First-principles data

r2SCAN+rVV10 predicts that VRuO₅ (P4/n, No. 85) has a ΔE_f of -1.75 eV/atom.